Within vdW-DF3-opt1, L12 SnPd3 (No. 221) (+2% biaxial strain in the (110) plane) (remark: without LO-TO splitting) is found to have a top zone-centre optical mode of 212 cm-1.
Within DFT (PBEsol), MgGeN2 (I-42d) is found to have an atomic volume of 11.8 Å³ per atom.